Calculated properties

Q: What does DFT (PBEsol) give for W4Mo3 [I4/mmm, #139] (+2% strain along [110], no Poisson relaxation) (remark: doubtful)?
A: The electronic density of states near the Fermi level (within about 0.2 eV) is 0.498 states/eV per atom.

Q: What does PET-MAD-S 1.6 (machine-learned potential) give for Cs2AgAuTe2 [P-6m2]?
A: The formation enthalpy is -0.79 eV per atom.

Task: estimate the HLE17 result for CdSiN2 [I-42d, #122] ((001) plane strained biaxially by +2.4%, remaining dimensions unchanged).
Answer: conduction-band effective mass 0.29 m_0

Task: estimate the WC result for Mg2ZrTiNi4Bi4 [I-4] (remark: doubtful: it includes the strain energy of another functional's geometry).
Answer: formation enthalpy -0.24 eV per atom

Task: estimate the r2SCAN meta-GGA result for NbV3Rh12 [Im-3m, #229].
Answer: electronic density of states near the Fermi level (within about 0.4 eV) 0.655 states/eV per atom

Q: What does HSE06 hybrid DFT give for Sn3Pb3S2Te4 [Pm, #6] (+1% strain along [100], no Poisson relaxation)?
A: The computed band-gap energy is 0.29 eV.

Q: What does rev-vdW-DF2 give for Ti2VS2Se4 [P3m1, #156]?
A: The formation enthalpy is -0.98 eV per atom.

Task: estimate the DFT (PBEsol) result for CeFe2Al3 [P6/mmm, #191] (remark: not the ground state).
Answer: softest optical mode frequency at q = 0 (negative if unstable) 90.66 1/cm